Computed values

## distorted form of the adsorbate-free c-TaN(100) surface, surface N atom (bonded to 2 Ta, and to P of the adsorbate; 0.9 Å above the adsorbate-free surface's top heavy atom) beside reacted PCl3 (split into P (on N and Ta) and 3 × Cl (on Ta)), coverage = 0.65/nm2
r²SCAN+rVV10 results
remark: the thin slab distorts; the surface is metastable, as it has a lower form; other products may be lower
shortest bond length N-Ta: 2.02 Å
longest bond length N-Ta: 2.03 Å
bond length N-P (to the adsorbate): 1.73 Å